Calculated properties

MFM capacitor at V = 0 (film: Pca21 Hf$_{0.5}$Zr$_{0.5}$O$_2$ (001), both electrodes: W (110)), 8 cation planes thick, ordered alloy, bcc W strained to fit the film, abrupt single-domain model, polarization counted from cubic fluorite, with 1/2 O added and 1/2 H added for each outermost cation at its top interface, polarized toward the top interface / LDA on r2SCAN+rVV10 geometries (remark: not checked against measurements) / shift of the top interface's electron barrier from the stoichiometric interface's: -0.29 eV
short-circuited TiN(111)/ZrO$_2$(001)/TiN(111) capacitor with a polar Pca2_1 film and Ti-terminated electrodes, 8 cation planes thick, rock-salt TiN strained to fit the film, abrupt single-domain model, polarization counted from cubic fluorite, with 1/2 O removed for each outermost cation at its top interface, polarized away from the top interface / PBEsol on r2SCAN+rVV10 geometries (remark: not checked against measurements; a band edge is near the Fermi level in r2SCAN+rVV10, so carriers may spill into the film in the reference capacitor; electrons in the film probably pin an interface's barrier in the reference capacitor) / shift of the top interface's electron barrier from the stoichiometric interface's: -0.01 eV
shorted Hf$_{0.5}$Zr$_{0.5}$O$_2$ FeCAP (Pca21 phase, (001) orientation) with RuAl(110) on both sides, 8 cation planes thick, ordered alloy, CsCl-type RuAl strained to fit the film, abrupt single-domain model, polarization counted from cubic fluorite, with 1/2 O removed and 1/2 F added for each outermost cation at its top interface, polarized away from the top interface / r2SCAN+rVV10 (remark: not checked against measurements) / shift of the top interface's electron barrier from the stoichiometric interface's: -0.11 eV
MFM capacitor at V = 0 (film: Pca21 ZrO$_2$ (001), both electrodes: Mo (110)), 8 cation planes thick, bcc Mo strained to fit the film, abrupt single-domain model, polarization counted from cubic fluorite, with 1/2 F added for each outermost cation at its top interface, polarized toward the top interface / TASK on r2SCAN+rVV10 geometries (remark: not checked against measurements) / shift of the top interface's electron barrier from the stoichiometric interface's: 0.14 eV